DFT results

With RPBE, we obtain for a single Co adatom on Mo(110) with Au in a quarter of its top layer (remark: the same calculation in r2SCAN+rVV10 missed its lab check on metal adatoms; functionals disagree on its spin; the added element's arrangement is assumed) an E_ads (vs. isolated atom, negative = bound) of -3.899 eV.

With r2SCAN meta-GGA, we obtain for interstitial H in amorphous In2O3 (in cells of 150 atoms) (charge state +1, H forms a hydroxyl on an O with three In neighbours (2.15, 2.16, 2.30 Å), nearest other O 1.56 Å from H) (remark: a learned potential made the glass; this method's wavenumbers just missed their lab check) an O-H stretching frequency in the harmonic approximation of 2619 cm⁻¹, a d_O-H of 1.021 angstrom and a net atomic charge of H from Bader analysis of 0.63 e.

Calculations on an O atom (bonded to 3 In; to 3 In and 1 Ga without the defect; 3.40 Å from the defect) at interstitial H (charge +1; as a hydroxyl; nearest metals In at 2.4 Å, Zn at 2.6 Å, In at 2.6 Å, In at 2.9 Å and Ga at 3.0 Å) in amorphous InGaZnO_x (In/Ga/Zn molar ratio 3/1/1) with LAK on r2SCAN geometries (remark: such values missed their lab check; a learned potential made the glass) yield a nuclear quadrupole coupling constant C_Q of ¹⁷O of 3.79 MHz.

With r2SCAN meta-GGA, we obtain for a freestanding 2.94 nm (11-20) film of tantalum nitride (TaN) [P-6m2] (conduction along [0001] at 300 K, 20 atomic planes thick) (remark: not checked against measurements; magnetic here, unlike the bulk, perhaps spuriously) a width-normalised Sharvin conductance G_Sh/W of 5.83 G₀/nm, a ballistic conductance normalised to cross-sectional area of 0.154 ×10¹⁵ S/m², a ballistic conductance per unit area normalised by its bulk value of 6.52, an electrical conductivity normalized to the bulk value for the same constant relaxation time of 6.26 and a majority-spin fraction of the ballistic conductance of 52 %.

With LAK on r2SCAN geometries, we obtain for a Ga atom (bonded to 4 O at 1.84 to 1.88 Å) in amorphous InGaZnO_x (In/Ga/Zn molar ratio 1/4/1) (quenched sample no. 8, free of defects) (remark: such values missed their lab check; a learned potential made the glass) a gallium-71 quadrupolar coupling C_Q of 19.5 MHz.

Calculations on an ordered monolayer of the carboxylic acid C8H8O2 (R-COOH → RCOO* + H*, R = benzyl, H* on a surface anion) on anatase-type TiO2 with a clean exposed (101) plane with optB88-vdW on rev-vdW-DF2 geometries (remark: this kind of calculation missed its lab check) yield a surface coverage that minimizes the energy per molecule (out of 2.58, 3.45 and 5.17) of 2.58 molecules/nm².

Calculations on a Si atom (in SiH; bonded to H, and to 4 Ta of the surface) of reacted SiH2I2 (split into SiH (on Ta), H (on Ta) and 2 × I (on Ta)) on clean Ta(110) (surface concentration Γ = 0.81 nm⁻²) with r2SCAN ΔSCF on r2SCAN+rVV10 geometries (remark: its lab check passed, but had no case like this; other products may be lower) yield a Si 2p3/2 core-level binding energy relative to E_F (calibrated against one experimental peak) of 98.23 eV.

With HSE06 on r2SCAN geometries, we obtain for an O atom (bonded to 2 In and 1 Ga; 2.40 Å from the defect) at an O vacancy (charge +2; the missing O was bonded to 2 Ga; nearest metals Ga at 1.9 Å, Ga at 2.7 Å, Ga at 2.8 Å, In at 2.8 Å and Ga at 3.1 Å) in amorphous In-Ga oxide (In:Ga = 1:2) (remark: such values missed their lab check; a learned potential made the glass) a nuclear quadrupole coupling constant C_Q of ¹⁷O of 5.42 MHz.

With r2SCAN meta-GGA, we obtain for a Ti atom (bonded to 1 N at 2.01 Å, 1 O at 2.01 Å, 1 C at 2.08 Å and 2 Al at 2.89 to 3.11 Å; bonded to the added N; in the electrode's outer plane) at interstitial N (0.3 Å outside the electrode's outer plane) in a stack of amorphous HfO2 between Ti3AlC(001) electrodes (remark: one small model of the interface; the stack's own moments are left out) a Bader charge on Ti in the ground state of 1.46 e.

With PBEsol on HSE06 geometries, we obtain for an O vacancy (charge 0; 6.0 Å into the β-Ga2O3 from the interface; nearest its centre are Ga at 1.5 Å, Ga at 2.0 Å and Ga at 2.1 Å) in a stack of β-phase Ga2O3(-201) with an amorphous Al2O3 overlayer (remark: atoms' shifts narrowly missed their lab check; one small model of the interface; the glass has partly ordered) an O 1s initial-state CLS induced by the defect, mean over 2 atoms at a distance of 2.9 Å from the defect centre, 3rd highest in value among 3 atom classes at that distance of -0.28 eV, an O 1s initial-state CLS induced by the defect, mean over 3 atoms at a distance of 2.9 Å from the defect centre, 2nd highest in value among 3 atom classes at that distance of 0.15 eV, a defect-induced initial-state O 1s binding-energy shift for one atom 2.9 Å from the defect center (highest value among 3 site types at that distance) of 0.19 eV, a defect-induced initial-state O 1s binding-energy shift for one atom 3.1 Å from the defect center (lower-valued of 2 site types at that distance) of -0.34 eV, a mean initial-state O 1s core-electron binding energy shift (ΔCEBE) induced by the defect on 2 atoms lying 3.1 Å from its centre, the higher in value of 2 classes at that radius of 0.12 eV and a defect-induced initial-state ΔE_B(Ga 2p) for one atom at a distance of 3.4 Å from the defect center of 0.11 eV.

With r2SCAN on HSE06 geometries, we obtain for an Y-for-Hf substitution paired with an Y-for-Hf substitution in hafnium oxide (HfO2) [Pca21] (charge -1, spin 1/2, about C1 symmetry, nucleus: Y with 7 O at 2.19 to 2.33 Å, part of the defect, 3.86 Å from the atom with the most spin) (remark: this charge is never the stable one; the electron may be partly the host's own; the isotropic part lacks core polarization) a ⁸⁹Y Fermi contact coupling a_iso of 0.72 MHz and an Y-89 axial HFCC b (A∥ = a_iso + 2b) of -0.03 MHz.

With r2SCAN meta-GGA, we obtain for a Si dangling bond (backed by three O) near the interface of SiO2 on Si0.75Ge0.25(110) strained to Si (4.3 Å into the amorphous SiO2 from interface 2, total charge 0, reaction: Si• + HCl → Si-Cl + H) (remark: one path at one site in one model; an end point may not be fully relaxed; a higher saddle may be missing; not checked against measurements) a TS energy referenced to the separated reactants, neutral dangling bond and gas-phase HCl of 1.20 eV.

Calculations on a C-for-O substitution paired with a Be-for-Ga substitution in monoclinic gallium oxide (most favourable atomic arrangement for each defect charge) with DD-r2SCAN (remark: not checked against measurements) yield a trace of the relaxation volume tensor for q = +3, E_F at the VBM of 5.1 Å3, a relaxation volume in charge state +3 with the Fermi level at the conduction band minimum of 26.6 Å3, a change in formation energy per unit tensile biaxial strain in the (001) plane for charge state +3 with the Fermi level at the valence band maximum of 139 meV/% and a strain coefficient of the formation energy for uniaxial stress along [100], tension positive, charge state q = +3, E_F = VBM of 131 meV/%.

With HISS, we obtain for a Ta-for-Al substitution in α-alumina (overall spin moment 1 μB when the defect charge is +1, 2 μB when it is 0) (remark: such values missed their lab check) a photoluminescence linewidth at 0 K for recombination of a conduction-band electron with the defect in charge state +1 of 0.75 eV and an emission FWHM at 0 K for hole capture in charge state 0 of 0.72 eV.

With r2SCAN meta-GGA, we obtain for the bound Ar–vacancy pair, with the vacancy on the Al site, in Mo3Al [Pm-3n] (Ar in 12-fold Mo coordination) (remark: not checked against measurements) a ZPE-uncorrected E_bind(Ar_i–vacancy) with attraction taken as positive of 6.19 eV and an E_bind(Ar_i–vacancy) incl. ZPE (attraction positive) of 6.23 eV.

Calculations on the reaction Si-O + H2 → Si-H + H-O of one molecule with one Si-O bond in Zn2SiO4 in the amorphous state (one representative site: d(Si–O) = 1.6 Å, attacked Si neighbors 4 O, leaving O neighbors 1 Si + 2 Zn, ∠Si–O–X = 96°, 149° from this bond) with r2SCAN+rVV10 (remark: a learned potential made the glass) yield a ZPE correction to the energy of the reactant complex (relative to the isolated molecule and pristine glass) of 0.13 eV.

With r2SCAN on HSE06 geometries, we obtain for the F interstitial paired with a Ga-for-Si substitution in 4H-silicon carbide [P63mc] (4H polytype, charge -1, spin 1/2, on the hexagonal site of Si, about C1 symmetry, nucleus: C with 3 Si at 1.83 to 1.89 Å, with the most spin) (remark: this charge is never the stable one; in a test radical the isotropic part was over 25% off the all-electron value) an isotropic HFCC for ¹³C of 109 MHz and a b(¹³C) (where A∥ = a + 2b) of 57.9 MHz.

Calculations on an In atom (bonded to 5 O; 3.70 Å from the defect) at an O vacancy holding one H (charge +1; as H on metal; the missing O was bonded to 1 In and 2 Ga; nearest metals Ga at 1.9 Å, In at 2.2 Å, Ga at 2.4 Å, Ga at 2.9 Å and Ga at 3.5 Å) in amorphous In-Ga oxide (In:Ga = 1:1) with HSE06 on r2SCAN geometries (remark: such values missed their lab check, which had only other elements; a learned potential made the glass; the sign means little, as η is near 1) yield a C_Q(¹¹⁵In) of -202 MHz.

Calculations on an O atom (bonded to 2 In and 2 Zn; 2.68 Å from the defect) at interstitial H (charge +1; as a hydroxyl; nearest metals Zn at 2.5 Å, Zn at 2.5 Å, In at 2.6 Å, In at 2.7 Å and In at 2.8 Å) in amorphous InGaZnO_x (In/Ga/Zn molar ratio 1/3/2) with HSE06 on r2SCAN geometries (remark: such values missed their lab check; a learned potential made the glass) yield a nuclear quadrupole coupling constant C_Q of ¹⁷O of -1.37 MHz.

With DFT (PBEsol), we obtain for C at a Σ3(110) twist GB in bcc W (solute concentration at the boundary of 1 atom/0.85 nm²) (remark: only its sign in r2SCAN was checked against measurements) a Δ(2γ_int) per solute atom in the Rice-Wang model, solute in the as-cleaved position (negative = embrittling) of -0.62 eV.

Calculations on an In atom (bonded to 5 O; 3.95 Å from the defect) at interstitial H (charge -1; as H on metal; nearest metals In at 1.7 Å, Zn at 1.8 Å, In at 2.1 Å, In at 3.3 Å and In at 3.4 Å) in amorphous In-Zn mixed oxide with a molar In-to-Zn ratio of 2:1 with r2SCAN meta-GGA (remark: not checked against measurements; a learned potential made the glass; usually not the lowest form at this charge; without the cell's charged background, about 0.2 eV higher per unit of positive charge; with the core hole its sign may differ) yield an initial-state In 1s core-level binding energy shift relative to the In average in the defect-free film of 0.24 eV and a defect-induced initial-state shift in the In 1s binding energy of the same atom of 0.11 eV.

With HSE06 on r2SCAN geometries, we obtain for an O atom (bonded to 2 Ga and 1 Zn; 3.12 Å from the defect) at interstitial H (charge -1; as a hydroxyl; nearest metals Ga at 2.5 Å, Zn at 2.5 Å, Ga at 2.6 Å, Ga at 2.7 Å and Ga at 2.9 Å) in amorphous Ga-Zn mixed oxide with a molar Ga-to-Zn ratio of 5:1 (remark: such values missed their lab check; a learned potential made the glass; metals trap two of the electrons) a nuclear quadrupole coupling constant C_Q of ¹⁷O of 6.30 MHz.

With DFT-LDA, we obtain for dual cation-doped m-HfO2 (P21/c) with Al on 3.12% and Sc on 3.12% of cation sites and charge-compensating vacancies on 1.56% of O sites (0 GPa, Hf30AlScO63 quasirandom supercell, single configuration) (remark: not checked against measurements) a mean high-frequency relative permittivity of 4.92.

Calculations on AlN:Mg,Ge (25 and 25 cat%, respectively), layered hexagonal structure with the layers fixed flat (0 GPa, Al24Mg12Ge12N48 quasirandom supercell, single configuration) with r2SCAN+rVV10 yield a V/N_cation of 20.78 Å3 and a c/a axial ratio of 1.274.

With HISS, we obtain for an Ir-for-Zr substitution in monoclinic zirconia (overall spin moment 0 μB when the defect charge is -1, 1 μB when it is -2) (remark: one charge is never the lowest (negative U); this method missed its lab check) a trap level E_t − E_v (−/2−) of 5.19 eV and a trap depth E_c − E_t (−/2−) of 0.94 eV.

With LAK on r2SCAN geometries, we obtain for a Zn atom (bonded to 4 O at 1.95 to 2.01 Å) in amorphous In-Zn mixed oxide with a molar In-to-Zn ratio of 1:5 (quenched sample no. 4, free of defects) (remark: such values missed their lab check; a learned potential made the glass) a QCC C_Q for Zn-67 of 15.7 MHz.

With DD-r2SCAN, we obtain for B on Ge's site next to Sb on Ge's site in diamond-cubic Ge [Fd-3m] (in its lowest form at each charge) a P_min (q = 0), lowest principal value of the elastic dipole tensor P_ij (P > 0 for expansion) of -5.3 eV, an intermediate eigenvalue of the elastic dipole tensor in charge state 0 (positive for lattice expansion) of -5.3 eV and a largest principal value of the elastic dipole tensor in charge state 0 (positive for lattice expansion) of -4.1 eV.

With r2SCAN meta-GGA, we obtain for a Ga atom (bonded to 4 O; 3.49 Å from the defect) at an O vacancy (charge 0; the missing O was bonded to 3 In and 1 Zn; nearest metals In at 1.8 Å, Zn at 2.1 Å, In at 2.3 Å, In at 2.3 Å and Ga at 3.3 Å) in amorphous InGaZnO_x (In/Ga/Zn molar ratio 2/1/1) (remark: not checked against measurements; a learned potential made the glass; with the core hole its sign may differ) an initial-state Ga 1s core-level binding energy shift relative to the Ga average in the defect-free film of 0.07 eV and a defect-induced initial-state shift in the Ga 1s binding energy of the same atom of 0.08 eV.

Calculations on bond-breaking attack by aqueous F⁻ on the Si–O bond of the Zr-silicate model cluster SiF3–OZr(OH)3 (3 extra explicit H2O, [etchant] = 1 M, associative pathway) with ωB97M-V/C-PCM//B3LYP-D4 (remark: this method missed its lab check; includes the metal's uptake of water; the metal may hold too few waters; forms with a further bridge, which can be much lower, were left out) yield a Gibbs free energy of the reactant complex relative to the separated reactants at 25 °C of -62.3 kJ/mol, a Gibbs free energy change at 25 °C from the separated reactants to transition state 1 (Si-F bond-forming step) of -60.8 kJ/mol, a relative free energy ΔG of the adduct IM1 at 25 °C (separated reactants taken as zero) of -81.5 kJ/mol, a ΔG(TS2, 2 H transfers) vs. separated reactants at 25 °C of -41.7 kJ/mol, a second-intermediate free energy referenced to the free reactants (adduct, 25 °C) of -61.6 kJ/mol and a Gibbs free energy change from the separate reactants to transition state 3 (forming the Si–O bond and transferring H) at 25 °C of -39.5 kJ/mol.

With r2SCAN meta-GGA, we obtain for the bound F–vacancy pair, with the vacancy on the Ti site, in Ti2AlC [P63/mmc] (F coordinated by 3 Ti, one Al displaced from its lattice site onto the Ti sublattice) (remark: rough, from a coarse k-mesh) a defect relaxation volume of -2.2 Å3.

Calculations on 30° Shockley partial dislocation with an Ar interstitial in silicon (Si) [Fd-3m] (Burgers vector 1/6⟨112⟩, line along ⟨110⟩, glide plane (111), core structure: glide set, with its core atoms paired along the line, one defect per 15.4 Å of line) with HSE06 on r2SCAN geometries (remark: the same calculation in r2SCAN missed its lab check) yield a defect–dislocation interaction energy at defect charge q = 0, with attraction counted as positive of 4.03 eV.

With PBE0-D3(BJ)/SMD//B3LYP-D4, we obtain for the H3PO4-facilitated reaction of water with Si(SiH3)2F-SiH3 (a silicon cluster model) that breaks the Si–Si bond in aqueous solution (3 extra explicit H2O, [etchant] = 1 M, associative pathway) (remark: this method missed its lab check) a Gibbs free energy of the reactant complex relative to the separated reactants at 25 °C of 14.7 kJ/mol, a free energy of TS1 with respect to the isolated reactants at 25 °C (Si–O formation with 2 H transfers) of 85.9 kJ/mol, a relative free energy ΔG of the adduct IM1 at 25 °C (separated reactants taken as zero) of 62.9 kJ/mol, a free energy of the second transition state (Si–Si bond breaking) with respect to the isolated reactants at 25 °C of 111.7 kJ/mol, a Gibbs energy of the 2nd intermediate with respect to the infinitely separated reactants at 25 °C (bond ruptured, new group attached to the centre) of 101.8 kJ/mol and a relative free energy of TS3 (2 H transfers, 25 °C, isolated reactants = 0) of 100.6 kJ/mol.